Within GGA-PBEsol, W2TiSiC4 (11-20) in P3m1, No. 156 (film 6.4 angstroms in thickness) (remark: doubtful: the cells may differ in a second way, such as a distortion that only some of them made, so their differences needn't come from the stated change) is found to have a surface formation energy of 1.51 J/m².

half-Heusler TiNiGe in F-43m, No. 216 was studied in LDA, where its B0 equals 173 GPa.